Calculated properties

A suspended 1.69 nm diameter [100]-oriented nanowire of cubic molybdenum (Mo) (Im-3m) (45 atoms/cell) was studied in RPBE on rescaled r2SCAN geometries (remark: this method missed its lab check on elements' work functions), where its work function equals 3.91 eV.